Computed values

r2SCAN meta-GGA run on orthorhombic TiTaGe2 in Pmm2, orthorhombic, (001) biaxial strain, ε = +1.2% finished: mean density of states in a window of roughly ±0.2 eV centred on EF = 0.410 states/eV per atom, Fermi-surface average of vF = 6.697 10⁵ m/s
PBE+D3 run on PbGeCS in P3m1, -0.5% biaxial strain in the (0001) plane (remark: doubtful) finished: mean density of states in a window of roughly ±0.2 eV centred on EF = 0.057 states/eV per atom
SCAN run on rock salt hafnium mononitride in Fm-3m, cubic, (001) biaxial strain, ε = -3% finished: mean density of states in a window of roughly ±0.2 eV centred on EF = 0.275 states/eV per atom, Fermi-surface average of vF = 11.55 10⁵ m/s, strain energy per atom = 49.35 meV/atom, average in-plane normal stress (+ tensile, − compressive) = -25.39 GPa
PW91 run on monoclinic Nb2CN in C2/m, monoclinic finished: mean density of states in a window of roughly ±0.2 eV centred on EF = 0.357 states/eV per atom
GGA-PBEsol run on L10 NiFe finished: mean density of states in a window of roughly ±0.2 eV centred on EF = 0.608 states/eV per atom, Fermi-surface average of vF = 4.801 10⁵ m/s, spin polarisation near the Fermi level = -39.83 %, maximum local spin moment = 2.613 Bohr magnetons, free-carrier plasma energy averaged over all directions = 6.508 eV, Drude ħω_p (ab-plane component) = 6.575 eV; vs measured: Fe0.5Ni0.5 (alloy, Fm-3m): ordered moment 2.6 μB (for Fe, neutron diffraction and magnetometry)
GGA-PBE run on tetragonal ZrRuCoSi2 in I-4m2, tetragonal finished: mean density of states in a window of roughly ±0.2 eV centred on EF = 0.497 states/eV per atom, free-carrier plasma energy averaged over all directions = 4.313 eV, Drude ħω_p (ab-plane component) = 3.697 eV, c-axis Drude plasma frequency = 5.337 eV, direction-averaged resistivity scaling figure of merit (ρ0λ) = 13.64 10⁻¹⁶ Ω m², in-plane ρ0 × λ (⊥ c) = 17.03 10⁻¹⁶ Ω m²
GGA-PBE run on cubic perovskite CdTiO3 in Pm-3m (remark: doubtful) finished: mean density of states in a window of roughly ±0.2 eV centred on EF = 0.019 states/eV per atom
rSCAN run on monoclinic Ni3Sn2Bi2 in Cm, monoclinic (remark: doubtful: the k-mesh, or the interpolation on it, may be too coarse) finished: mean density of states in a window of roughly ±0.2 eV centred on EF = 0.406 states/eV per atom
r2SCAN meta-GGA run on orthorhombic ordered Ba0.5Sr0.5RuO3 in Imm2, orthorhombic, (001) biaxial strain, ε = +1% finished: mean density of states in a window of roughly ±0.2 eV centred on EF = 0.218 states/eV per atom, spin polarisation near the Fermi level = -92.21 %, maximum local spin moment = 1.090 Bohr magnetons
r2SCAN meta-GGA run on hexagonal Ni2CuSn in P-6m2, hexagonal finished: mean density of states in a window of roughly ±0.2 eV centred on EF = 0.519 states/eV per atom
DFT-LDA run on monoclinic AgInCuSn in Pm, monoclinic, (001) biaxial strain, ε = -1.2% finished: mean density of states in a window of roughly ±0.2 eV centred on EF = 0.335 states/eV per atom, strain energy per atom = 1.475 meV/atom, average in-plane normal stress (+ tensile, − compressive) = -0.987 GPa
GGA-PBE run on tetragonal RuNbO4 in I-4m2, tetragonal finished: mean density of states in a window of roughly ±0.2 eV centred on EF = 0.586 states/eV per atom, spin polarisation near the Fermi level = -50.33 %, maximum local spin moment = 0.429 Bohr magnetons, relative energy vs. the Cmmm polymorph = 67.48 meV/atom
GGA-PBE run on monoclinic PtPd3Si4 in Pm, monoclinic finished: mean density of states in a window of roughly ±0.2 eV centred on EF = 0.290 states/eV per atom
GGA-PBE run on cubic TiAg3 in Pm-3m, cubic finished: mean density of states in a window of roughly ±0.2 eV centred on EF = 1.367 states/eV per atom, spin polarisation near the Fermi level = 58.26 %, maximum local spin moment = 1.454 Bohr magnetons, GH = 19.94 GPa, polycrystalline Young's modulus (Hill) = 55.84 GPa, C11 = 102.2 GPa
SCAN run on trigonal Hf2NbO6 in P-3m1, trigonal finished: mean density of states in a window of roughly ±0.2 eV centred on EF = 0.681 states/eV per atom
DFT-LDA run on orthorhombic CaCd2 in Imma, orthorhombic, cell parameters taken from CaZn2 finished: mean density of states in a window of roughly ±0.2 eV centred on EF = 0.468 states/eV per atom
WC run on CoNi2Sn6 in P-3m1 finished: mean density of states in a window of roughly ±0.2 eV centred on EF = 0.460 states/eV per atom
rSCAN run on trigonal ordered SnSi1.5Ge0.5C2 in P3m1, trigonal finished: mean density of states in a window of roughly ±0.2 eV centred on EF = 0.152 states/eV per atom
PBE+SOC run on trigonal RuMoCN in P3m1, trigonal finished: mean density of states in a window of roughly ±0.2 eV centred on EF = 0.552 states/eV per atom
r2SCAN meta-GGA run on SrZrTe6, 2D form finished: mean density of states in a window of roughly ±0.2 eV centred on EF = 0.349 states/eV per atom
GGA-PBEsol run on cubic LiAg2Bi in Fm-3m, cubic (remark: doubtful) finished: mean density of states in a window of roughly ±0.2 eV centred on EF = 0.175 states/eV per atom
GGA-PBE run on rhombohedral MoIr in R-3m, rhombohedral finished: mean density of states in a window of roughly ±0.2 eV centred on EF = 0.829 states/eV per atom, Fermi-surface average of vF = 6.229 10⁵ m/s, free-carrier plasma energy averaged over all directions = 8.190 eV, Drude ħω_p (ab-plane component) = 8.623 eV, c-axis Drude plasma frequency = 7.245 eV, direction-averaged resistivity scaling figure of merit (ρ0λ) = 5.447 10⁻¹⁶ Ω m²
RPBE run on hexagonal WAs in P6_3mc, hexagonal finished: mean density of states in a window of roughly ±0.2 eV centred on EF = 0.964 states/eV per atom
GGA-PBE run on rhombohedral Ti2CSi in R-3m, rhombohedral, (0001) biaxial strain, ε = +1.6% finished: mean density of states in a window of roughly ±0.2 eV centred on EF = 0.479 states/eV per atom, Fermi-surface average of vF = 4.054 10⁵ m/s